Calculated properties

formula  space group  system  functional  remark  result
clean W(110)  -  tetrakis(dimethylamido)hafnium adsorbed on a full inhibitor layer of butyl(dimethylamino)dimethylsilane (bound by SiMe2(nBu)(NMe2) → SiC8H20N* + ½ H2; 2.0 per nm²), 1.48 nm² cell, gas at 10 Pa  transition-state theory on rev-vdW-DF2//r2SCAN+rVV10  not checked against measurements; with estimated vibrations  base-10 logarithm of the equilibrium fractional coverage of the intact adsorbate at 250 °C, without reactions -8.3
the gas-phase dissociative ionization e⁻ + MoO2Cl2(OH2) → MoOCl2(OH2)⁺ + O + 2 e⁻  -  -  B2GP-PLYP-D3(BJ)//ωB97X-D3(BJ)  not checked against measurements  thermodynamic energy threshold E_thr at 0 K 13.83 eV
tetragonal P42/nmc ZrO2 with Gd substituting 6.25% of the cation sites and charge-compensating vacancies on 1.56% of the O sites  -  clamped to the polar phase's (001) plane at +3% biaxial strain, in its own lowest orientation, one quasi-random Zr30Gd2O63 cell  LDA  the same calculation in r2SCAN+rVV10 missed its lab check; the tetragonal cell is distorted, and is tetragonal only on average  energy relative to the polar o-phase (Pca2_1) film -5.6 meV per formula unit
CO-adsorbed hydroxylated m-ZrO2 (-111) surface, 4.5 bridging OH groups/nm²  -  coverage 0.75 per nm², intact  RPA+rSE@PBEsol//r2SCAN+rVV10  not checked against measurements  adsorption energy, defined as E(adsorbate/surface) − E(surface) − E(free adsorbate) -0.50 eV
clean Rh(111)  -  surface Rh atom (bonded to H and 9 Rh, and to Ge of the adsorbate; 0.1 Å above the adsorbate-free surface's top heavy atom; one of 3 alike) beside reacted GeH4 (split into GeH (on Rh) and 3 × H (on Rh)), coverage 1.01 per nm²  PBEsol ΔSCF on r2SCAN+rVV10 geometries  its lab check passed, but had no case like this; other products may be lower  Fermi-referenced Rh 3d5/2 XPS binding energy calibrated to a single measured peak 306.98 eV; E_B(Rh 3d5/2) − E_B(substrate Rh 3d5/2) -0.24 eV
As1 In1  F-43m  90° Shockley partial, Burgers vector 1/6⟨112⟩, line along ⟨110⟩, glide plane (111), core structure: glide set, with the single-period reconstruction, dipole array with cores 21 Å apart  r2SCAN  not checked against measurements; a filled level lies in the conduction band, which a lone core would probably empty  dislocation core energy per unit length (core radius r_c = b), average of the As and In cores 0.189 eV/Å; average line energy of the As- and In-terminated dislocation cores, sum of core, elastic strain and fault terms 0.462 eV/Å
the aqueous cleavage of the Ge-O bond of GeCl(OH)2-OGeH3 (a cluster model of GeO2) by acid hydrolysis with H3O⁺  -  3 further explicit waters, etchant at 1 mol/L, associative path  PBE0-D3(BJ)/SMD//B3LYP-D4  this method missed its lab check  ΔG‡ at 25 °C (maximum rise in G from the reactants or any prior minimum) 51.7 kJ mol⁻¹; log10 of the Eyring rate constant per bond (s⁻¹) at 25 °C and 1 M etchant 3.7
Hf1 Rh1 Sn1  P-62c  r2SCAN structure  HSE06 + Boltzmann transport with a constant mean free path  not checked against measurements  three-axis average of the transverse orbital MR at a field-mean free path product of 100 T nm 1.0 %; three-axis average of the transverse orbital MR at a field-mean free path product of 1000 T nm 45 %; ordinary (orbital) longitudinal magnetoresistance averaged over three axes at a field–mean-free-path product of 100 T nm 0.60 %; ordinary (orbital) longitudinal magnetoresistance averaged over three axes at a field–mean-free-path product of 1000 T nm 27 %
beta-Si3N4  -  Fe on the Si site (Fe_Si), charge -1, spin 5/2, about Cs symmetry, nucleus: Fe with 4 N at 1.89 to 1.90 Å, part of the defect and with the most spin  DD-PBE0 on HSE06 geometries  transition-metal guests' couplings missed their lab check; the orbital term is left out, and may be large  ⁵⁷Fe Fermi contact coupling -15.3 MHz; anisotropic ⁵⁷Fe hyperfine coupling constant b (A∥ = a + 2b) 0.23 MHz
F dopant at the O site of amorphous Ga-Zn-O with cation ratio Ga:Zn = 2:1  -  charge -1, as a fluoride ion, with two electrons trapped near it, with F bonded to Ga at 1.87 Å, Ga at 2.30 Å  r2SCAN  a learned potential made the glass  harmonic frequency of the defect's highest localized mode with the host clamped 429 1/cm; net Bader charge of that fluorine atom -0.80 e
single Mo adatom on Pb-substituted Ru(0001) (Pb in 1/4 of the top layer)  -  -  RPBE  not checked against measurements; the adatom is metastable, as it's lower once it enters or rearranges the surface; the added element's arrangement is assumed  hopping barrier along the easiest diffusion direction 1.764 eV; exchange diffusion barrier with a surface atom 1.509 eV
InGaZnO4 (amorphous, low density, 5.53 g/cm³)  -  In atom (bonded to 4 O and 1 H; to 5 O without the defect; 2.00 Å from the defect) at an O vacancy holding two H (charge +2; as one H on metal and a hydroxyl; the missing O was bonded to 4 In; nearest metals In at 2.3 Å, In at 2.3 Å, In at 2.3 Å, In at 2.6 Å and Ga at 3.6 Å)  r2SCAN  not checked against measurements; a learned potential made the glass; without the cell's charged background, about 0.2 eV higher per unit of positive charge; with the core hole its sign may differ  ΔE_B(In 1s, initial state) with respect to the pristine-film In average 0.48 eV; In 1s binding energy shift in the initial-state approximation, relative to the same atom without the defect 0.46 eV
dissociative ionization channel Al(allyl)(g) + e⁻ → Al(g) + allyl⁺(g) + 2 e⁻  -  -  PBE0-D3(BJ)//ωB97X-D3(BJ)  not checked against measurements  thermodynamic energy threshold E_thr at 0 K 10.81 eV
MgCl2 (10-14) surface  -  reaction Mg* + 2 Cl* + PMe3(g) → Mg vacancy + MgCl2(PMe3)(g) at a top Mg atom (originally bonded to 5 Cl), 1.56 nm² cell  HSE06-D3(BJ)//r2SCAN+rVV10  not checked against measurements  total reaction energy per atom removed 2.25 eV
H3O⁺-assisted hydrolysis of Si(OH)3–OSi(OH)3 (a cluster mimicking SiO2) at the Si–O bond in water  -  3 further explicit waters, etchant at 1 mol/L, associative path  B3LYP-D4/C-PCM  this method missed its lab check; probably too high, as the hydronium must stay beside the bond  free energy rise between the two structures that determine the ωB97M-V barrier (25 °C) 96.9 kJ mol⁻¹
the Hf adatom on Si-terminated C49 HfSi2(021)  -  top atoms shifted to the lowest form found in the cut's own cell  PBEsol  not checked against measurements; may include the magnetism of the slab's underside; uses lower magnetic states in which it wasn't relaxed  E_f,eff (300 °C, stoichiometric bulk reference) 2.26 eV
(001)-oriented polar orthorhombic Hf0.5Zr0.5O2 (space group Pca2_1) between short-circuited titanium-terminated TiN(111) electrodes  -  8 cation planes thick, ordered alloy, rock-salt TiN strained to fit the film, abrupt single-domain model, polarization counted from cubic fluorite, with 1 O added for each outermost cation at its top interface  r2SCAN+rVV10  not checked against measurements; a band edge is near the Fermi level in r2SCAN+rVV10, so carriers may spill into the film  difference in average electron barrier height of the two interfaces (polarization up minus down) -0.39 eV
L12 VIr3  -  r2SCAN structure  r2SCAN+SOC  -  areal ballistic conductance for transport normal to the (001) plane 0.690 ×10¹⁵ S/m²; areal ballistic conductance for transport normal to the (110) plane 0.664 ×10¹⁵ S/m²; areal ballistic conductance for transport normal to the (111) plane 0.680 ×10¹⁵ S/m²
SiH4 adsorbed on Ge(100)-(2×1), with one H on each dimer atom  -  coverage 0.78 per nm², intact  r2SCAN+rVV10  not checked against measurements  adsorption energy, defined as E(adsorbate/surface) − E(surface) − E(free adsorbate) -0.21 eV
the gas-phase dissociative electron attachment e⁻ + SnBr2I → SnBrI + Br⁻  -  -  PBE0-D3(BJ)//ωB97X-D3(BJ)  not checked against measurements  thermodynamic energy threshold E_thr at 0 K -1.64 eV
Si–Ge bond cleavage in SiH(OH)2-GeH3 (a cluster model of SiGe) by HF2⁻ in aqueous solution  -  3 further explicit waters, etchant at 1 mol/L, associative path  ωB97M-V/SMD//B3LYP-D4  this method missed its lab check; ωB97M-V's barriers for Ge and SiGe are far above those from measured etch rates  ΔG‡ at 25 °C (maximum rise in G from the reactants or any prior minimum) 45.6 kJ mol⁻¹; log10 of the Eyring rate constant per bond (s⁻¹) at 25 °C and 1 M etchant 4.8; log10 of the bimolecular Eyring rate constant per bond (L mol⁻¹ s⁻¹, 25 °C, dilute limit) 4.8
one W atom on free-standing monolayer 1H-NbS2 with one S vacancy in the upper face  -  at the transition state for passing through  rev-vdW-DF2  -  vertical displacement from the sheet midplane, upward positive -0.89 Å; W Bader charge 1.02 e; Hirshfeld atomic spin moment, W 0.00 Bohr magnetons; total spin magnetic moment 0 Bohr magnetons; r_min(W–S) 2.29 Å; r_min(W–Nb) 2.68 Å
gas-phase dissociation AlHPh → AlPh + H  -  -  PBE0-D3(BJ)//ωB97X-D3(BJ)  not checked against measurements  BDE at 0 K 2.00 eV
IrF6 adsorbed on the Ir(211) surface precovered with 3.7 × 10^14 Al atoms/cm²  -  1.09 nm² cell  optB88-vdW//rev-vdW-DF2  the same calculation in rev-vdW-DF2 missed its lab check on clean surfaces; the surface itself rearranges; it may split as it lands  energy of adsorption (negative = exothermic) -5.89 eV
[Ru(C6H5N3)(H2O)5]2+ = [Ru(C6H4N3)(H2O)5]+ + H+ (aqueous)  -  ligand, in any protonation state: benzotriazole  PBE0-D3(BJ)/SMD//B3LYP-D4 with 12 explicit outer waters  the same calculation in ωB97M-V/SMD missed its lab check; the method's mean absolute error on like measurements is 2.2 log units  acid ionization constant (pK_a) at 25 °C 2.8
4H-SiC  P63mc  N on C's site next to interstitial H, on the quasi-cubic site of C, net spin 1 μB at charge +1 and 0 μB at charge 0  r2SCAN  one charge is never the lowest (negative U)  configuration-coordinate difference ΔQ between the q = +1 and q = 0 equilibrium geometries 1.11 amu^½ Å; largest atomic displacement between the +1 and 0 charge states 0.21 Å
ferroelectric LiTaO3  R3c  interstitial C  r2SCAN  the spin is unsure; a lower state may be missing  number of unpaired electrons per defect of charge +4 0.0; number of unpaired electrons per defect of charge +2 0.0; number of unpaired electrons per defect of charge 0 0.0; number of unpaired electrons per defect of charge -1 1; number of unpaired electrons per defect of charge -2 0.0; local magnetic moment on the C atom in charge state -1, within its PAW sphere 0.25 Bohr magnetons
C2H4 adsorbed on Si-terminated NiSi2(111)  -  -  detailed balance with unit sticking on RPBE//rev-vdW-DF2  the same calculation in rev-vdW-DF2 missed its lab check on binding energies  base-10 logarithm of the desorption rate constant in s⁻¹ at 200 °C 11.5; base-10 logarithm of the desorption rate constant in s⁻¹ at 300 °C 12.4; base-10 logarithm of the desorption rate constant in s⁻¹ at 400 °C 13.0
adsorbate-free W(110) against non-crystalline Si3N4 with 4.3 NH2 and 4.3 NH per square nanometre  -  initial uptake of Mo(CO)6 after the inhibitor 3-hexyne (100 Pa; a full layer wherever it stays), precursor at 10 Pa  transition-state theory on optB88-vdW//r2SCAN+rVV10 (no better than guessing on published processes)  r2SCAN+rVV10 missed its lab check on sticking probabilities; first steps on ideal surfaces, not a film's selectivity; one patch of a glass that a learned potential made; the slab has a lower form; this approach missed its lab check on selectivity; uptake on W(110) is rough  log10 of the relative uptake rate on W(110) versus Si3N4 at 150 °C -22.1; log10 of the relative uptake rate on W(110) versus Si3N4 at 250 °C -18.4
bare Cu(111)  -  reaction [C5H7O2]* + AlMe2(OiPr) → Me* + [C5H7O2]AlMe(OiPr)* (AlMe2(OiPr) = isopropoxodimethylaluminium) at a full inhibitor layer of acetylacetone (enol) (bound by Hacac → C5H7O2* + ½ H2; 2.7 per nm²), 1.48 nm² cell, gas at 10 Pa  transition-state theory on rev-vdW-DF2//r2SCAN+rVV10  not checked against measurements; a product has no bond to the surface, and might desorb; from a constrained structure, not a true saddle; with estimated vibrations  log10(k_−1/s⁻¹) for the reverse step at 250 °C 2.6
α-quartz SiO2(0001) with 9.7 geminal silanols per nm²  -  etch step (*O)2SiF(OH) + HF(g) + H2O(g) → (*O)SiF2(OH) + *OH + H2O(g) (HF breaking the Si-O back bond, with H2O as the proton's relay), 1.44 nm² cell  RPBE//r2SCAN+rVV10  r2SCAN+rVV10 missed its lab check on barriers; a higher saddle may lie on the way; the saddle covers only a later part of the step; the saddle covers only part of the step  reverse activation barrier relative to the adsorbed products 0.76 eV
bare Cu2O(111)  -  ordered monolayer of the carboxylic acid C12H22O2 (R-COOH → RCOO* + H*, R = undec-10-enyl, H* on a surface anion), 4.84 molecules per nm², 3 per cell  rev-vdW-DF2  this kind of calculation missed its lab check; such changes were mostly too negative; a non-stoichiometric surface may be more stable; not every molecule is bonded to the surface; protons moved, so the layer isn't quite the equation's product; includes a rearrangement of the surface  vacuum level shift ΔE_vac on coating, excluding band bending -0.75 eV